Within r²SCAN+rVV10, orthorhombic SRO(101) on a cubic lanthanum stannate (100) substrate (remark: this method failed a lab check: work of separation) is found to have a work of separation of 1.86 J/m².